With DFT (PBE), we obtain for L11 PtPd (R-3m, #166) a density of states within about 0.2 eV of the Fermi energy of 1.954 states/eV per atom and an average electron speed at the Fermi level of 3.267 10⁵ m/s.

Calculations on tetragonal BaNi2PAs (P4mm, #99) (uniaxially strained by -0.8% along [110]) with DFT (PBE) yield a density of states within about 0.2 eV of the Fermi energy of 0.788 states/eV per atom, a spin polarization P close to the Fermi level of -44.95 %, a largest on-site spin moment of 0.224 μ_B, an energy difference ΔE with respect to the unstrained lattice of 0.259 meV/atom and a uniaxial tensile stress (negative in compression) of -0.493 GPa.